Simulation summary

Calculations on ilmenite-type NdLuO3 (stress-free) with r2SCAN+rVV10 (remark: not checked against measurements; the ilmenite-type cell's phonons weren't tested) yield an E − E_perovskite of 348.1 meV per formula unit.

Calculations on lone chromium atom on a free-standing one-layer 1T-TiS2 membrane with two S vacancies, one in each face and as near each other as possible with RPBE on r2SCAN+rVV10 geometries (remark: the same calculation in r2SCAN+rVV10 missed its lab check; includes a lasting relaxation of the sheet; the empty opening is metastable; a lower state that displaces an atom of the sheet isn't counted; a site away from the opening is lower) yield a binding energy at the most stable site, relative to the free atom (positive = bound) of 2.65 eV and a most favourable site energy, adatom on the perfect sheet taken as zero of 0.24 eV.

Calculations on the loss of the N(CH3)2 ligand from Nb(N(CH3)2)* to give Nb* + N(CH3)2* on the Si termination of NbSi2(10-12) with RPBE//rev-vdW-DF2 yield an intrinsic activation energy of the surface step, from the adsorbed reactant of 1.29 eV.

Calculations on gaseous i-C3F7CN⁺ (doublet, much stretched, cation of: heptafluoroisobutyronitrile) with ωB97X-D3(BJ) (remark: DFT may falsely share the charge between the ion's pieces) yield a shortest C–F distance of 1.266 Å, a shortest C-C distance of 1.416 Å and a shortest C–N distance of 1.156 Å.

With LAK on r2SCAN geometries, we obtain for an O atom (bonded to 2 Ga and 2 Zn; 3.17 Å from the defect) at an O vacancy holding one H (charge -1; as H on metal; the missing O was bonded to 1 In and 3 Ga; nearest metals Ga at 2.0 Å, Ga at 2.2 Å, Ga at 2.5 Å, In at 2.5 Å and In at 2.9 Å) in amorphous InGaZnO4 (remark: such values missed their lab check; a learned potential made the glass; metals trap two of the electrons, and in HSE06 such forms are almost never as stable as charge +1) a ¹⁷O quadrupole coupling constant (C_Q) of -4.00 MHz.

Calculations on an SnS-type monolayer of GeS at the transition state of uniform polarization reversal (doped by two symmetric gates, carriers at 300 K, atoms held fixed) with LDA (remark: not checked against measurements) yield an electronic free energy relative to its polar form with 10×10¹³ holes per cm² of 68.67 meV per 4-atom cell, an electronic free energy relative to its polar form with 3×10¹³ holes per cm² of 71.35 meV per 4-atom cell, an electronic free energy relative to its polar form with 1×10¹³ holes per cm² of 72.09 meV per 4-atom cell, an electronic free energy relative to its polar form with no carriers of 73.21 meV per 4-atom cell, an electronic free energy relative to its polar form with 1×10¹³ electrons per cm² of 66.97 meV per 4-atom cell and an electronic free energy relative to its polar form with 3×10¹³ electrons per cm² of 55.81 meV per 4-atom cell.

With HSE06 at r2SCAN's lattice, we obtain for the Ge–C complex (Ge_Si–C_Si) in β-Si3N4 (charge -2, C1 symmetry) (remark: further local modes may be missing) a mean separation of the defect's carbon atom from 3 neighbouring nitrogen atoms of 1.492 Å.

With rev-vdW-DF2 on r2SCAN+rVV10 geometries, we obtain for single Rh atom on suspended single-layer 1T-TiS2 with one V_S in the top face (remark: the same calculation in r2SCAN+rVV10 missed its lab check) a binding energy at the most stable site, relative to the free atom (positive = bound) of 5.35 eV, a penetration transition-state energy vs. free atom of -4.00 eV, a most favourable site energy, adatom on the perfect sheet taken as zero of -0.22 eV and an energy difference between the penetration transition state and an adatom on the pristine sheet, positive if the transition state is higher of 1.13 eV.

Calculations on gaseous WHF⁻ (quartet, anion of: fluorohydridotungsten) with ωB97X-D3(BJ) (remark: a ground state's spin is unsure) yield a W–H interatomic distance of 1.773 Å, a W–F interatomic distance of 1.934 Å and a F-W-H bond angle of 140 deg.

Calculations on RuO(OH) adsorbed on the Ru (0001) facet with rev-vdW-DF2 yield a nearest-neighbor distance from adsorbate Ru to surface Ru of 2.35 Å, a minimum bond length from adsorbed-species oxygen to surface ruthenium of 1.96 Å, a longest intra-adsorbate Ru-O bond length of 2.06 Å and an O-H bond length of the adsorbed species of 0.98 Å.

With ωB97M-V//PBE0-D3(BJ), we obtain for the gas-phase reaction PI2 → PI + I a BDE_298 of 189.1 kJ/mol, a reaction Gibbs energy, Δ_rG, at T = 298 K and p = 1 bar of 156 kJ/mol, a reaction Gibbs energy, Δ_rG, at T = 500 K and p = 1 bar of 133 kJ/mol and a reaction Gibbs energy, Δ_rG, at T = 700 K and p = 1 bar of 109 kJ/mol.

With r2SCAN-D4//ωB97X-D3(BJ), we obtain for the gas-phase dissociative ionization e⁻ + Se(OH)(OiPr) → Se(OiPr)⁺ + OH + 2 e⁻ (remark: not checked against measurements) a 0 K thermochemical limit for the reaction of 11.02 eV.